DFT results

- CrMn2Ni9 (P4/mmm): DFT-r2SCAN states at the Fermi level 0.56 per eV per atom
- TaGa (Cmcm, orthorhombic): DFT-r2SCAN states at the Fermi level 0.21 per eV per atom
- Pt₂Ge (Pnma, orthorhombic): DFT-r2SCAN states at the Fermi level 0.22 per eV per atom
- LaY3S4 (Cmmm): DFT-r2SCAN states at the Fermi level 0.46 per eV per atom
- Cs₃HgBr₆ (Cmc2₁, orthorhombic): r2SCAN+rVV10 states at the Fermi level 0.044 per eV per atom
- NiRhCu (P21/m): DFT-r2SCAN states at the Fermi level 0.86 per eV per atom
- CeEu2Si4 (Immm): DFT-r2SCAN states at the Fermi level 0.71 per eV per atom
- Sr6Sn2Ge (P-62m): DFT-r2SCAN states at the Fermi level 0.015 per eV per atom
- Ca₂MgIr₄P₃ (P-4m2, tetragonal): DFT-r2SCAN states at the Fermi level 0.33 per eV per atom
- Mg5Zn (P4/mmm): DFT-r2SCAN states at the Fermi level 0.41 per eV per atom
- BaPt₂Cu₃ (P6/mmm, hexagonal): DFT-r2SCAN states at the Fermi level 0.26 per eV per atom
- Ba₃Pt₄Zn₇ (C2/m, monoclinic): DFT-r2SCAN states at the Fermi level 0.40 per eV per atom
- ZrRhZnIn (F-43m, cubic): DFT-r2SCAN states at the Fermi level 0.38 per eV per atom
- La6ScMg5 (Cmmm): DFT-r2SCAN states at the Fermi level 1.03 per eV per atom
- LaMn₄Ga₈ (I4/mmm, tetragonal): DFT-r2SCAN states at the Fermi level 0.44 per eV per atom
- Mg3RhZn (Pmmn): DFT-r2SCAN states at the Fermi level 0.39 per eV per atom
- Y2NiPd (P21/m): DFT-r2SCAN states at the Fermi level 0.70 per eV per atom
- MgZr₃Pd₄ (I4/mmm, tetragonal): DFT-r2SCAN states at the Fermi level 0.76 per eV per atom
- K₂AgU₃Se₈ (Cm, monoclinic): r2SCAN+rVV10 states at the Fermi level 0.11 per eV per atom
- Sr₂IrAu₃Ga₄ (P-4m2, tetragonal): DFT-r2SCAN states at the Fermi level 0.46 per eV per atom
- Cu₂PtO₅ (C2/c, monoclinic): r2SCAN+U states at the Fermi level 0.13 per eV per atom
- SrCu₂Zn₃ (Cmcm, orthorhombic): DFT-r2SCAN states at the Fermi level 0.38 per eV per atom
- TaCr₂ (P6₃/mmc, hexagonal): DFT-r2SCAN states at the Fermi level 0.76 per eV per atom
- SrNiPdAs₂ (I-4m2, tetragonal): DFT-r2SCAN states at the Fermi level 0.45 per eV per atom
- Ba₂Au₇Bi (P-4m2, tetragonal): DFT-r2SCAN states at the Fermi level 0.29 per eV per atom
- MgPd3 (Pmmn): DFT-r2SCAN states at the Fermi level 0.60 per eV per atom
- Th6PdSb2 (P-62m): r2SCAN+rVV10 states at the Fermi level 0.95 per eV per atom
- ZrRhP (Pnma, orthorhombic): DFT-r2SCAN states at the Fermi level 0.077 per eV per atom
- Ti₄GaCN₂ (P6₃/mmc, hexagonal): DFT-r2SCAN states at the Fermi level 0.50 per eV per atom
- Ag4InSb (F-43m): DFT-r2SCAN states at the Fermi level 0.32 per eV per atom
- Mg₃Sc₄Se₈ (C2/m, monoclinic): DFT-r2SCAN states at the Fermi level 0.27 per eV per atom
- Ag₂Au₆Sn (C2/m, monoclinic): DFT-r2SCAN states at the Fermi level 0.28 per eV per atom